Computed values

compound; symmetry; theory; remark; result
Sn3Zn2O8; C2/m, monoclinic; a photodiode's simulation (drift-diffusion, with HSE06's gap and AMSET on r2SCAN's bands); -; "photodiode 3 dB bandwidth 4.53 GHz; bandwidth-efficiency product (BEP) 4.40 GHz; saturation photocurrent per unit area 374.5 A/cm²; quantum efficiency at a wavelength of 355 nm 97 %"
calcium plumbate; Pbam, orthorhombic; a photodiode's simulation (drift-diffusion, with HSE06's gap and AMSET on r2SCAN's bands); -; "photodiode 3 dB bandwidth 10.06 GHz; bandwidth-efficiency product (BEP) 10.06 GHz; saturation photocurrent per unit area 1063.5 A/cm²; quantum efficiency at a wavelength of 266 nm 100 %"
2H-NbLiSe2; -; a photodiode's simulation (drift-diffusion, with HSE06's gap and AMSET on r2SCAN's bands); -; "photodiode 3 dB bandwidth 6.32 GHz; bandwidth-efficiency product (BEP) 6.32 GHz; saturation photocurrent per unit area 537.7 A/cm²; quantum efficiency at a wavelength of 355 nm 100 %"
potassium hexachloroniobate(V); C2/c, monoclinic; a photodiode's simulation (drift-diffusion, with HSE06's gap and AMSET on r2SCAN's bands); -; "photodiode 3 dB bandwidth 0.05 GHz; bandwidth-efficiency product (BEP) 0.05 GHz; saturation photocurrent per unit area 2.9 A/cm²; quantum efficiency at a wavelength of 355 nm 100 %"
PtTeBr2; P-1, triclinic; a photodiode's simulation (drift-diffusion, with HSE06's gap and carriers and r2SCAN+rVV10's spectrum); for evenly absorbed light, since the calculation absorbs none; "photodiode 3 dB bandwidth 3.99 GHz; saturation photocurrent per unit area 3031.8 A/cm²"
GeSeS; P21/c, monoclinic; a photodiode's simulation (drift-diffusion, with HSE06's gap and carriers and r2SCAN+rVV10's spectrum); for evenly absorbed light, since the calculation absorbs none; "photodiode 3 dB bandwidth 4.94 GHz; saturation photocurrent per unit area 862.1 A/cm²"
Mg3V2O8; Cmce; a photodiode's simulation (drift-diffusion, with HSE06's gap and AMSET on r2SCAN's bands); -; "photodiode 3 dB bandwidth 0.45 GHz; bandwidth-efficiency product (BEP) 0.45 GHz; saturation photocurrent per unit area 35.7 A/cm²; quantum efficiency at a wavelength of 193 nm 100 %"
Rb4Hf3S14; C2/c; a photodiode's simulation (drift-diffusion, with HSE06's gap and AMSET on r2SCAN's bands); -; "photodiode 3 dB bandwidth 0.72 GHz; bandwidth-efficiency product (BEP) 0.72 GHz; saturation photocurrent per unit area 54.9 A/cm²; quantum efficiency at a wavelength of 266 nm 100 %"